Calculations on ordered Zr0.5Hf0.5Ru [Fm-3m] with HSE06 yield a computed band gap of 0.00 eV.
Calculations on InK2F5 [P4/mmm] with PBEsol yield a volume of 19.7 Å³/atom.